DFT results

## BN (F-43m), defect pair of a magnesium dopant on a boron site and a magnesium dopant on a boron site, charge -1, spin 1/2, about C2v symmetry, nucleus: N with 2 B at 1.46 Å and 2 Mg at 1.86 Å, with the most spin
PBEsol on HSE06 geometries results
remark: the sign means little, as η is near 1
quadrupole coupling eQVzz/h of ¹⁴N: -2.58 MHz

## wurtzite AlN (P6_3mc), defect pair of a lithium dopant on an aluminum site and a zinc dopant on an aluminum site, charge -1, spin 1, about Cs symmetry, nucleus: N with 3 Al at 1.83 to 1.85 Å and 1 Li at 1.93 Å, 3.41 Å from the atom with the most spin, mean of 2 alike
r2SCAN on HSE06 geometries results
quadrupole coupling eQVzz/h of ¹⁴N: -0.50 MHz
net spin on the atom (in its Voronoi cell): 0.070 electrons

## wurtzite ZnO (P63mc), Li on Zn's site next to N on O's site, charge -1, spin 1/2, about C3v symmetry, nucleus: N with 3 Zn at 1.92 to 1.93 Å and 1 Li at 2.32 Å, part of the defect and with the most spin
r2SCAN on HSE06 geometries results
quadrupole coupling eQVzz/h of ¹⁴N: 5.05 MHz
net spin on the atom (in its Voronoi cell): 0.818 electrons

## ZrSiO4 (I41/amd), F on O's site next to N on O's site, charge +1, spin 1/2, about Cs symmetry, nucleus: N with 1 Si at 1.74 Å and 2 Zr at 2.22 to 2.30 Å, part of the defect and with the most spin
r2SCAN on HSE06 geometries results
quadrupole coupling eQVzz/h of ¹⁴N: 5.57 MHz
net spin on the atom (in its Voronoi cell): 0.855 electrons

## sinoite (Si2N2O), defect pair of a boron dopant on a silicon site and a nitrogen-on-oxygen antisite, charge -1, spin 1/2, about C1 symmetry, nucleus: N with 1 B at 1.60 Å and 2 Si at 1.71 Å, 2.52 Å from the atom with the most spin
r2SCAN on HSE06 geometries results
quadrupole coupling eQVzz/h of ¹⁴N: -2.18 MHz
net spin on the atom (in its Voronoi cell): 0.043 electrons

## hafnon (HfSiO4), defect pair of a nitrogen dopant on an oxygen site and a nitrogen dopant on an oxygen site, charge -1, spin 1/2, about C1 symmetry, nucleus: N with 1 Si at 1.70 Å and 2 Hf at 2.14 to 2.24 Å, part of the defect and with the most spin
r2SCAN on HSE06 geometries results
remark: this charge is never the stable one
quadrupole coupling eQVzz/h of ¹⁴N: 5.08 MHz
net spin on the atom (in its Voronoi cell): 0.718 electrons

## cubic Y2O3, defect pair of a hafnium dopant on an yttrium site and a nitrogen dopant on an oxygen site, charge -1, spin 1/2, on the Y site with 6 O at a mean 2.28 Å, about C1 symmetry, nucleus: N with 1 Hf at 2.03 Å and 3 Y at 2.31 to 2.34 Å, part of the defect, 5.4 Å from the atom with the most spin
PBEsol on HSE06 geometries results
remark: the sign means little, as η is near 1
quadrupole coupling eQVzz/h of ¹⁴N: -0.92 MHz

## wurtzite GaN (P63mc), Cd on Ga's site next to Ge on Ga's site, charge +1, spin 1/2, about C1 symmetry, nucleus: N with 3 Ga at 1.94 to 1.95 Å and 1 Cd at 2.27 Å, with the most spin
r2SCAN on HSE06 geometries results
quadrupole coupling eQVzz/h of ¹⁴N: 2.02 MHz
net spin on the atom (in its Voronoi cell): 0.376 electrons

## beta-Si3N4, defect pair of a carbon dopant on a silicon site and a titanium dopant on a silicon site, charge -1, spin 1/2, about Cs symmetry, nucleus: N with 2 Si at 1.67 to 1.68 Å and 1 Ti at 1.93 Å, 1.93 Å from the atom with the most spin, mean of 2 alike
r2SCAN on HSE06 geometries results
quadrupole coupling eQVzz/h of ¹⁴N: 1.27 MHz
net spin on the atom (in its Voronoi cell): 0.005 electrons

## diamond-cubic Ge (Fd-3m), nitrogen-vacancy complex, at the measured lattice, charge -2, spin 1/2, about Cs symmetry, nucleus: N with 3 Ge at 1.94 to 1.95 Å, part of the defect, 4.18 Å from the atom with the most spin
r2SCAN on HSE06 geometries results
remark: probably depends on the cell's size; sensitive to the k-mesh
quadrupole coupling eQVzz/h of ¹⁴N: -4.57 MHz
net spin on the atom (in its Voronoi cell): 0.005 electrons

## InGaZnO4 (P2/m), defect pair of a nitrogen dopant on an oxygen site and a nitrogen dopant on an oxygen site, Ga and Zn ordered in rows, charge -1, spin 1/2, on the O site with 2 Ga and 2 Zn at a mean 2.03 Å and the O site with 2 Ga and 2 Zn at a mean 2.03 Å, about C1 symmetry, nucleus: N with 2 Ga at 1.91 to 1.94 Å and 1 Zn at 1.98 Å, part of the defect and with the most spin
r2SCAN on HSE06 geometries results
quadrupole coupling eQVzz/h of ¹⁴N: 4.21 MHz
net spin on the atom (in its Voronoi cell): 0.807 electrons

## cassiterite (SnO2), defect pair of an aluminum dopant on a tin site and a nitrogen dopant on an oxygen site, charge -1, spin 1/2, about C2v symmetry, nucleus: N with 1 Al at 2.03 Å and 2 Sn at 2.11 Å, part of the defect and with the most spin
r2SCAN on HSE06 geometries results
quadrupole coupling eQVzz/h of ¹⁴N: 4.27 MHz
net spin on the atom (in its Voronoi cell): 0.922 electrons

## α-quartz SiO2, defect pair of a nitrogen dopant on an oxygen site and an interstitial sodium atom, charge +1, spin 1/2, about C1 symmetry, nucleus: N with 2 Si at 1.72 to 1.73 Å and 1 Na at 2.43 Å, part of the defect and with the most spin
r2SCAN on HSE06 geometries results
quadrupole coupling eQVzz/h of ¹⁴N: 5.57 MHz
net spin on the atom (in its Voronoi cell): 0.863 electrons